Simulation summary

gaseous GaMeCl2, name: dichloro(methyl)gallium; ωB97M-V//ωB97X-D3(BJ); Ga 4p share of the extra electron's orbital in the relaxed anion 31 %; Ga 4s share of the extra electron's orbital in the relaxed anion 29 %; Cl 3p share of the extra electron's orbital in the relaxed anion 17 %; C 2p share of the extra electron's orbital in the relaxed anion 9 %; share of the extra electron's orbital in the relaxed anion that lies outside the free atoms' occupied shells 9 %; root-mean-square radius of the extra electron's orbital in the relaxed anion 2.1 Å
gaseous Ga(CF3)3, name: tris(trifluoromethyl)gallium; ωB97M-V//ωB97X-D3(BJ); Ga 4p share of the extra electron's orbital in the relaxed anion 51 %; Ga 4s share of the extra electron's orbital in the relaxed anion 22 %; F 2p share of the extra electron's orbital in the relaxed anion 7 %; C 2p share of the extra electron's orbital in the relaxed anion 7 %; C 2s share of the extra electron's orbital in the relaxed anion 4 %; share of the extra electron's orbital in the relaxed anion that lies outside the free atoms' occupied shells 8 %